Calculated properties

r2SCAN+rVV10 run on hydroxylated m-HfO2(-111) (2.3 terminal OH nm⁻², 2.3 bridging OH nm⁻²), reaction CoCp(CO)2 → Co(C5H5)(CO)* + CO (neutral ligand's displacement), A = 1.31 nm² per surface cell (remark: its electronic state is in doubt) finished: Bader charge on the reacting O atom in the transition state = -1.25 e, Bader charge on the reacting Co atom in the transition state = 0.93 e, Bader charge on the reacting C atom in the transition state = 0.80 e